Calculated properties

Q: What does r²SCAN give for a (10$\bar{1}$1)-oriented surface of barium disilicide in P6/mmm (14.5 Å thick film)?
A: The E$_{vac}$ − E$_{F}$ is 3.06 eV.

Task: estimate the r²SCAN+rVV10 result for an In substitutional on Sc (site 1 of 2) in Y$_{3}$ScO$_{6}$ in R$\bar{3}$ (1 of 4 replaced).
Answer: ΔE$_{sub}$ 5.26 eV

Task: estimate the PBEsol+DMFT result for Nb$_{2}$CuCS$_{2}$ in P3m1.
Answer: long-time d-shell moment in the paramagnet (maximum over sites) 0.074 μB, largest instantaneous d-shell magnetic moment 1.673 μB and quasiparticle mass enhancement 1.064

Q: What does PBEsol give for AgCd$_{2}$AlS$_{4}$ in Ama2?
A: The volume per atom is 22.8 Å3/atom.